Calculated properties

With r2SCAN, we obtain for BaPdIn3 (space group #107) a real part of the dielectric function at 633 nm of -11 and an optical dielectric constant (imaginary part, 633 nm) of 12.